First-principles data

Nb2WSe2S4 [Cm] by rev-vdW-DF2 → net magnetic moment 0.0 μB per atom
MoRu3 [P63/mmc] by DFT-PBEsol → net magnetic moment 0.0 μB per atom
AgAsS [Pnma] by DFT-r2SCAN → net magnetic moment 0.0 μB per atom
WSi15F64 [P-43m] by rev-vdW-DF2 (remark: the magnetic order is undecided) → net magnetic moment 0.0 μB per atom
Sb8Se3 [R-3m] by DFT-r2SCAN → net magnetic moment 0.0 μB per atom
dittmarite-type KMnPO4·H2O by r²SCAN+U → net magnetic moment 0.0 μB per atom
BaEr2Se4 [Pnma] by r²SCAN+rVV10 (remark: 4f moments left out) → net magnetic moment 0.0 μB per atom
Pr3HoO6 [R-3] by DFT-r2SCAN (remark: 4f moments left out) → net magnetic moment 0.0 μB per atom
MnAsS3 [C2/m] by r²SCAN+rVV10 → net magnetic moment 0.0 μB per atom
La3Cu3Bi4 [I-43d] by DFT-r2SCAN → net magnetic moment 0.0 μB per atom
Sr4BiOsV6O22 [P1] by DFT-r2SCAN (remark: the magnetic order is undecided) → net magnetic moment 0.0 μB per atom
TcFeSi [P3m1] by DFT-r2SCAN → net magnetic moment 0.0 μB per atom